DFT results

With anisotropic Eliashberg theory in PBEsol, with spin-orbit coupling, we obtain for cubic Ca₂HgGa (space group #225) a superconducting critical temperature from the anisotropic Eliashberg equations with spin-orbit interaction of 0.6 K.